Simulation summary

crystal; space group; functional; result; lab value
Ba6Sn7S20; C2/c; r2SCAN+rVV10; "elastic shear modulus 17.9 GPa; elastic modulus (E) 46.1 GPa; negative ratio of transverse to axial strain 0.29; crystal density 4.22 g cm⁻³; bulk modulus 35.4 GPa; A^U 0.12"; Ba6Sn7S20 (monoclinic): density = 4.236 g/cm³ (single crystal, X-ray diffraction)
Ta₂Nb₃Ru₃; R3m; r2SCAN; "D(E_F) with spin-orbit interaction 0.37 per eV per atom; E_coh (SOC) 6.89 eV atom⁻¹"; -
Pd₂SbTe; P6̄m2; r2SCAN; D(E_F) with spin-orbit interaction 0.49 per eV per atom; -
Ba₂CaAmO₆; P2₁/c; HSE06; calculated minimum direct band gap 2.39 eV; -
Bi₂Cu₅B₄O₁₄; P1̄; r2SCAN; "single-crystal elastic constant C11 74.6 GPa; single-crystal elastic constant C12 43.4 GPa; single-crystal elastic constant C13 48.0 GPa; single-crystal elastic constant C22 140 GPa; single-crystal elastic constant C23 50.5 GPa; single-crystal elastic constant C33 175 GPa"; -
Sr₃YS₄; Cmmm; r2SCAN+rVV10; "width of the energy range where the principal components of Re ε differ in sign 0.00 eV; mean imaginary dielectric constant ε₂ due to interband transitions at wavelengths of 800 to 2500 nm 0.64"; -
AlSnS₂; P3m1; r2SCAN+rVV10; "reflectivity for light of wavelength 450 nm 28 %; reflectivity for light of wavelength 550 nm 39 %; reflectivity for light of wavelength 633 nm 43 %; reflectivity for light of wavelength 650 nm 45 %"; -
Nb₅Cr₄Al; P4/mmm; r2SCAN; "nearest-neighbour Nb–Cr distance 2.62 angstrom; nearest-neighbour Nb–Al distance 2.80 angstrom"; -